Calculated properties

Calculations on C₃₄H₄₂N₆NiS₄ (P-1) with r2SCAN+D3(BJ) (remark: without LO-TO splitting) yield a top optical phonon of 3229 cm⁻¹. Calculations on Sr2CaRhS6 (P21/c) with PET-OMat-S (machine-learned potential) (remark: without LO-TO splitting) yield a top optical phonon of 436 cm⁻¹. Calculations on TaRuFeTl (F-43m) with N12 (remark: without LO-TO splitting) yield a top optical phonon of 222 cm⁻¹. Calculations on CrTa₄NbSi₆ (P2/m) with PET-OMat-S (machine-learned potential) (remark: without LO-TO splitting) yield a top optical phonon of 412 cm⁻¹. With DFT (PBEsol), we obtain for Ti₂VAu (Ama2) (remark: without LO-TO splitting) a top optical phonon of 346 cm⁻¹. Calculations on Pb₄GeSe₂Te₃ (I4mm) with PET-OMat-S (machine-learned potential) (remark: without LO-TO splitting) yield a top optical phonon of 147 cm⁻¹. Calculations on MnCoNi₂B₄ (Pm) with PET-OMat-S (machine-learned potential) (remark: without LO-TO splitting) yield a top optical phonon of 771 cm⁻¹. Calculations on Ag₂HgSnSe₃Te (Cm) with N12 (remark: without LO-TO splitting) yield a top optical phonon of 216 cm⁻¹. Calculations on BaSiBr₆ (Fm-3m) with DFT (PBEsol) (remark: without LO-TO splitting) yield a top optical phonon of 317 cm⁻¹. With PET-MAD-S 1.6 (machine-learned potential), we obtain for Ti₂TaSi₃ (Cmmm) (remark: without LO-TO splitting) a top optical phonon of 384 cm⁻¹. Calculations on Hg7O3Cl2 (Pbcm) (+1% biaxial strain in the (001) plane) with r2SCAN meta-GGA (remark: without LO-TO splitting) yield a top optical phonon of 555 cm⁻¹. With PET-MAD-S 1.6 (machine-learned potential), we obtain for ZrSiC2 (Pmc21) (remark: without LO-TO splitting) a top optical phonon of 834 cm⁻¹. With SevenNet-l3i5+D3(BJ) (machine-learned potential), we obtain for C4Cl3CoO4Ge (R3) (at 1.5 GPa) (remark: without LO-TO splitting) a top optical phonon of 2111 cm⁻¹. Calculations on V₆SnPb (Pm-3) with HISS (remark: without LO-TO splitting) yield a top optical phonon of 290 cm⁻¹. With PET-OMAD-S (machine-learned potential), we obtain for Mg₂Zn₅S₇ (R3m) (remark: without LO-TO splitting) a top optical phonon of 410 cm⁻¹. Calculations on PbOsF6 (R-3) with SevenNet-l3i5 (machine-learned potential) (remark: without LO-TO splitting) yield a top optical phonon of 619 cm⁻¹. Calculations on Ni2NbGe2 (I4/mmm) with PET-OMat-S (machine-learned potential) (remark: without LO-TO splitting) yield a top optical phonon of 311 cm⁻¹. Calculations on Cs₂MnF₂Br₄ (I4/mmm) with MACE-MPA-0 (machine-learned potential) (remark: without LO-TO splitting) yield a top optical phonon of 605 cm⁻¹. With EAM (force field), we obtain for Mg₃WPd₁₂ (P4/mmm) (remark: without LO-TO splitting) a top optical phonon of 340 cm⁻¹. With DFT (PBEsol), we obtain for Y₃Ir₃Sn (Cmcm) (remark: without LO-TO splitting) a top optical phonon of 204 cm⁻¹. Calculations on IrPd₃Ni (Cm) with MACE-MPA-0 (machine-learned potential) (remark: without LO-TO splitting) yield a top optical phonon of 195 cm⁻¹. With HSE06 hybrid DFT, we obtain for ZrPd₅Zn (P4/mmm) (remark: without LO-TO splitting) a top optical phonon of 237 cm⁻¹. Calculations on ordered Ge₁.₅Si₁.₅N₄ (R3) with PET-OMat-S (machine-learned potential) (remark: without LO-TO splitting) yield a top optical phonon of 880 cm⁻¹. Calculations on ordered Sc₀.₇₅Ga₀.₂₅N (P-6m2) with MACE-MPA-0 (machine-learned potential) (remark: without LO-TO splitting) yield a top optical phonon of 562 cm⁻¹. With MACE-MPA-0 (machine-learned potential), we obtain for Ni₂AgAl₄ (R3m) (remark: without LO-TO splitting) a top optical phonon of 306 cm⁻¹. Calculations on C₂H₇ClN₄O₅ (P2₁/c) (at 6 GPa) with HSE06+D3(BJ) (remark: without LO-TO splitting) yield a top optical phonon of 3717 cm⁻¹. Calculations on Hf₅Ga₃ (P4/mmm) with PET-OMat-S (machine-learned potential) (remark: doubtful: it relaxed to a cell whose proportions differ from the given one's by over 8%; without LO-TO splitting) yield a top optical phonon of 177 cm⁻¹. With PET-OMat-S (machine-learned potential), we obtain for Hf2Cu2AlSiAs2 (P-4m2) (remark: without LO-TO splitting) a top optical phonon of 297 cm⁻¹. With SevenNet-0 (machine-learned potential), we obtain for NbMo₂Ru₃ (P-6m2) (remark: without LO-TO splitting) a top optical phonon of 205 cm⁻¹. With MEAM (force field), we obtain for Fe₆Co (R-3m) (remark: without LO-TO splitting) a top optical phonon of 289 cm⁻¹. Calculations on SrMnGa (P4/nmm) with DFT (PBEsol) (remark: without LO-TO splitting) yield a top optical phonon of 224 cm⁻¹. With MACE-MPA-0 (machine-learned potential), we obtain for TiGe₂SiO₈ (Cmmm) (remark: without LO-TO splitting) a top optical phonon of 834 cm⁻¹.